r2SCAN-D4//ωB97X-D3(BJ) gives the gas-phase dissociative ionization e⁻ + Sb(NMe2)2 → Sb(NMe2) + NMe2⁺ + 2 e⁻ (remark: not checked against measurements; a ground state's spin is unsure; the ion is taken intact, though it has a lower isomer) a reaction threshold energy from thermochemistry at 0 K of 10.51 eV.

PBE0-D3(BJ)//ωB97X-D3(BJ) gives the gas-phase dissociative ionization e⁻ + SnMe4 → SnMe3⁺ + CH3 + 2 e⁻ (remark: not checked against measurements) a reaction threshold energy from thermochemistry at 0 K of 9.19 eV.

ωB97M-V//ωB97X-D3(BJ) predicts that the gas-phase dissociative ionization e⁻ + Mo(NtBu)F2 → Mo(NtBu)F⁺ + F + 2 e⁻ (remark: not checked against measurements) has a reaction threshold energy from thermochemistry at 0 K of 12.83 eV.

CCSD(T)//ωB97X-D3(BJ) gives the gas-phase dipolar dissociation e⁻ + GaH3(AsH3) → GaH3⁻ + AsH3⁺ + e⁻ (remark: not checked against measurements) a reaction threshold energy from thermochemistry at 0 K of 9.75 eV.

CCSD(T)//ωB97X-D3(BJ) gives the gas-phase dissociative electron attachment e⁻ + HfCp(NH2) → Hf(NH2) + Cp⁻ (remark: not checked against measurements) a reaction threshold energy from thermochemistry at 0 K of 2.48 eV.

PBE0-D3(BJ)//ωB97X-D3(BJ) predicts that the gas-phase dissociative electron attachment e⁻ + GeF4(NCMe) → GeF3(NCMe)⁻ (as loosely held pieces) + F (NCMe: acetonitrile) (remark: not checked against measurements) has a reaction threshold energy from thermochemistry at 0 K of 1.09 eV.

B2GP-PLYP-D3(BJ)//ωB97X-D3(BJ) predicts that the gas-phase dissociative ionization e⁻ + In(NMe2) → In⁺ + NMe2 + 2 e⁻ (remark: not checked against measurements) has a reaction threshold energy from thermochemistry at 0 K of 8.29 eV.

r2SCAN-D4//ωB97X-D3(BJ) gives dissociative electron capture by gaseous SiHBrI2 to give SiBrI2 + H⁻ (remark: not checked against measurements) a reaction threshold energy from thermochemistry at 0 K of 2.69 eV.

r2SCAN-D4//ωB97X-D3(BJ) predicts that the gas-phase ion-pair formation e⁻ + SnH2(vinyl) → SnH(vinyl)⁺ (rearranged) + H⁻ + e⁻ (remark: not checked against measurements) has a reaction threshold energy from thermochemistry at 0 K of 7.85 eV.

ωB97M-V//ωB97X-D3(BJ) gives dissociative electron ionisation of an isolated TaH2Cl molecule giving neutral TaHCl, H⁺ and 2 outgoing electrons (remark: not checked against measurements; a ground state's spin is unsure) a reaction threshold energy from thermochemistry at 0 K of 16.73 eV.

CCSD(T)//ωB97X-D3(BJ) predicts that the ionizing electron–C2F3Br collision in the gas phase that yields the CFBr cation, a neutral CF2 fragment and 2 free electrons (parent molecule: bromotrifluoroethylene) has a reaction threshold energy from thermochemistry at 0 K of 13.37 eV.

B2GP-PLYP-D3(BJ)//ωB97X-D3(BJ) predicts that dissociative electron ionisation of an isolated IrH(PF3)2 molecule giving neutral Ir(PF3)2, H⁺ and 2 outgoing electrons (remark: not checked against measurements) has a reaction threshold energy from thermochemistry at 0 K of 16.71 eV.

B2GP-PLYP-D3(BJ)//ωB97X-D3(BJ) predicts that the gas-phase ion-pair formation e⁻ + Me2NNH2 → CH3N(CH2)NH2⁺ + H⁻ + e⁻ (parent molecule: 1,1-dimethylhydrazine) (remark: not checked against measurements) has a reaction threshold energy from thermochemistry at 0 K of 8.89 eV.

B2GP-PLYP-D3(BJ)//ωB97X-D3(BJ) gives the gas-phase dissociative ionization e⁻ + WF3Cl → WF2Cl⁺ + F + 2 e⁻ (remark: not checked against measurements; a ground state's spin is unsure) a reaction threshold energy from thermochemistry at 0 K of 13.51 eV.

r2SCAN-D4//ωB97X-D3(BJ) gives the gas-phase dissociative electron attachment e⁻ + RuMe(CO)2 → Ru(CO)2⁻ + CH3 (remark: not checked against measurements) a reaction threshold energy from thermochemistry at 0 K of 0.64 eV.

r2SCAN-D4//ωB97X-D3(BJ) gives the gas-phase dissociative ionization e⁻ + Ir(PMe3) → Ir + PMe3⁺ + 2 e⁻ (remark: not checked against measurements; includes a large, rough spin-orbit shift) a reaction threshold energy from thermochemistry at 0 K of 10.46 eV.

PBE0-D3(BJ)//ωB97X-D3(BJ) gives H-atom loss on electron ionization of gaseous IrO2H2 (products: IrO2H⁺ + H + 2 e⁻) (remark: not checked against measurements) a reaction threshold energy from thermochemistry at 0 K of 12.72 eV.

ωB97M-V//ωB97X-D3(BJ) gives the gas-phase dissociative electron attachment e⁻ + WO(NH2) → WO⁻ + NH2 (remark: not checked against measurements) a reaction threshold energy from thermochemistry at 0 K of 2.86 eV.

ωB97M-V//ωB97X-D3(BJ) predicts that Br-atom loss on electron ionization of gaseous SF2Br (products: SF2⁺ + Br + 2 e⁻) (remark: not checked against measurements) has a reaction threshold energy from thermochemistry at 0 K of 10.42 eV.

ωB97M-V//ωB97X-D3(BJ) gives the gas-phase dissociative ionization e⁻ + SiMe2Br2 → SiMeBr2⁺ + CH3 + 2 e⁻ (remark: not checked against measurements) a reaction threshold energy from thermochemistry at 0 K of 11.02 eV.

ωB97M-V//ωB97X-D3(BJ) gives the gas-phase dissociative electron attachment e⁻ + CHFBr → CFBr + H⁻ (remark: not checked against measurements) a reaction threshold energy from thermochemistry at 0 K of 2.43 eV.

CCSD(T)//ωB97X-D3(BJ) gives the gas-phase DEA reaction SiFClI + e⁻ → SiFCl⁻ + I (remark: not checked against measurements) a reaction threshold energy from thermochemistry at 0 K of 0.46 eV.

CCSD(T)//ωB97X-D3(BJ) predicts that dissociative electron ionisation of an isolated AlF2Br molecule giving neutral AlFBr, F⁺ and 2 outgoing electrons (remark: not checked against measurements) has a reaction threshold energy from thermochemistry at 0 K of 23.98 eV.

r2SCAN-D4//ωB97X-D3(BJ) gives the gas-phase dissociative ionization e⁻ + TaHCl2 → TaCl2⁺ + H + 2 e⁻ (remark: not checked against measurements) a reaction threshold energy from thermochemistry at 0 K of 10.74 eV.

PBE0-D3(BJ)//ωB97X-D3(BJ) gives the gas-phase DEA reaction La(SiH3)Cl2 + e⁻ → La(SiH3)Cl⁻ + Cl (remark: not checked against measurements) a reaction threshold energy from thermochemistry at 0 K of 3.93 eV.

PBE0-D3(BJ)//ωB97X-D3(BJ) predicts that the fragmentation of an isolated InF(OH)2 molecule into InF(OH)⁻ and OH upon electron attachment (remark: not checked against measurements) has a reaction threshold energy from thermochemistry at 0 K of 0.63 eV.

ωB97M-V//ωB97X-D3(BJ) predicts that the gas-phase dissociative ionization e⁻ + TiF4(NCMe) → TiF4 + MeCN⁺ + 2 e⁻ (NCMe: acetonitrile) (remark: not checked against measurements) has a reaction threshold energy from thermochemistry at 0 K of 12.38 eV.

CCSD(T)//ωB97X-D3(BJ) predicts that dissociative electron capture by gaseous ClF4 to give ClF3 + F⁻ (remark: not checked against measurements) has a reaction threshold energy from thermochemistry at 0 K of -2.92 eV.

CCSD(T)//ωB97X-D3(BJ) gives the gas-phase dissociative electron attachment e⁻ + Si(OH)(OtBu) → Si(OtBu)⁻ + OH (remark: not checked against measurements) a reaction threshold energy from thermochemistry at 0 K of 4.91 eV.

r2SCAN-D4//ωB97X-D3(BJ) predicts that the gas-phase dissociative electron attachment e⁻ + SiH(OEt) → Si(OEt)⁻ + H (remark: not checked against measurements) has a reaction threshold energy from thermochemistry at 0 K of 2.41 eV.

B2GP-PLYP-D3(BJ)//ωB97X-D3(BJ) predicts that the gas-phase dipolar dissociation e⁻ + Co(CO)2(NO)(PH3) → Co(CO)2(NO)⁻ + PH3⁺ + e⁻ (remark: not checked against measurements) has a reaction threshold energy from thermochemistry at 0 K of 9.48 eV.

PBE0-D3(BJ)//ωB97X-D3(BJ) gives the gas-phase dissociative ionization e⁻ + AsMe2(NCO) → AsMe(NCO)⁺ + CH3 + 2 e⁻ (remark: not checked against measurements) a reaction threshold energy from thermochemistry at 0 K of 10.63 eV.